Computed values

r2SCAN gives an O atom (bonded to 2 In and 2 Zn; 3.58 Å from the defect) at an O vacancy (charge 0; the missing O was bonded to 2 Ga and 2 Zn; nearest metals Ga at 1.4 Å, Zn at 1.6 Å, Zn at 2.3 Å, Ga at 2.4 Å and Zn at 3.5 Å) in a-InGaZnO$_{4}$ (remark: not checked against measurements; a learned potential made the glass; with the core hole its sign may differ) an initial-state ΔBE(O 1s) vs. the O mean in the defect-free film of 0.09 eV and a defect-induced initial-state shift in the O 1s binding energy of the same atom of 0.03 eV.
transition-state theory on rev-vdW-DF2//r2SCAN+rVV10 predicts that the etch step (*NH)3SiF + HF(g) + H2O(g) → (*NH)2SiF2 + *NH2 + H2O(g) (HF breaking the Si-N back bond, with H2O as the proton's relay; NH in place of three of the site's O neighbours) on α-cristobalite SiO2(101) with 4.9 single silanols per nm² (1.63 nm² cell) (remark: r2SCAN+rVV10 missed its lab check on barriers; a lower path may exist) has a log10 of the rate constant (s⁻¹) from the adsorbed state at 25 °C of -8.4, a log10 of the rate constant (s⁻¹) from the adsorbed state at 250 °C of 0.0 and a log10 of the rate constant (s⁻¹) from the adsorbed state at 600 °C of 4.5.